DFT results

A Ru atom (bonded to H and 6 C, and to 3 Rh of the surface) of intact adsorbed Ru(EtCp)2 on clean Rh(111) surface (surface coverage 1.01 nm⁻²) was studied in RPBE ΔSCF on r2SCAN+rVV10 geometries (remark: its lab check passed, but had no case like this; partly dissociated, with a bond stretched by over 18%; its calibration, in a metal, may not carry over; less sure for a transition metal in a compound), where its core-level Ru 3d5/2 binding energy (from the Fermi level, calibrated to one measured line) equals 279.65 eV.
Within PBEsol ΔSCF on r2SCAN+rVV10 geometries, a surface Ru atom (bonded to O and 9 Ru, and to Cl of the adsorbate; 1.1 Å below the adsorbate-free surface's top heavy atom; one of 2 alike) beside intact adsorbed WOCl4 on (2×2)-O_hcp/Ru(0001) at θ_O = 0.25 (surface coverage 0.99 nm⁻²) (remark: its lab check passed, but had no case like this; at best metastable, as a reacted form is lower) is found to have a core-level Ru 3d5/2 binding energy (from the Fermi level, calibrated to one measured line) of 280.14 eV and a core-level Ru 3d5/2 binding-energy shift (relative to the substrate's own line) of 0.14 eV.
Within PBEsol ΔSCF on r2SCAN+rVV10 geometries, a Ru atom (in C8H10O2Ru; bonded to 6 C, and to 3 Ta of the surface) of the adsorbed product of the step Ru(dmbd)(CO)3 → Ru(dmbd)(CO)2* + CO* (dmbd = 2,3-dimethylbutadiene) on clean Ta(110) surface (surface coverage 0.81 nm⁻²) (remark: its lab check passed, but had no case like this; its calibration, in a metal, may not carry over; the product may have lower forms; less sure for a transition metal in a compound) is found to have a core-level Ru 3d5/2 binding energy (from the Fermi level, calibrated to one measured line) of 279.98 eV.
A Ru atom (bonded to 4 O) of intact adsorbed RuO4 on clean Al(111) surface (surface coverage 0.91 nm⁻²) was studied in RPBE ΔSCF on r2SCAN+rVV10 geometries (remark: its lab check passed, but had no case like this; its calibration, in a metal, may not carry over; at best metastable, as a reacted form is lower; less sure for a transition metal in a compound), where its core-level Ru 3d5/2 binding energy (from the Fermi level, calibrated to one measured line) equals 281.83 eV.
A Ru atom (bonded to 4 C, and to 4 W of the surface) of intact adsorbed (benzene)(1,3-cyclohexadiene)ruthenium on bare W(110) (coverage 0.88 per nm²) was studied in PBEsol ΔSCF on r2SCAN+rVV10 geometries (remark: its lab check passed, but had no case like this; partly dissociated, with a bond stretched by over 18%; its calibration, in a metal, may not carry over; less sure for a transition metal in a compound), where its core-level Ru 3d5/2 binding energy (from the Fermi level, calibrated to one measured line) equals 279.51 eV.
A surface Ru atom (bonded to 6 Al and 4 Ru, and to Ru of the adsorbate; 0.1 Å above the adsorbate-free surface's top heavy atom) beside intact adsorbed RuCp2 on RuAl(110) (clean surface) (surface coverage 1.00 nm⁻²) was studied in PBEsol ΔSCF on r2SCAN+rVV10 geometries (remark: its lab check passed, but had no case like this; partly dissociated, with a bond stretched by over 18%; its calibration, in a metal, may not carry over; at best metastable, as a reacted form is lower), where its core-level Ru 3d5/2 binding energy (from the Fermi level, calibrated to one measured line) equals 278.58 eV.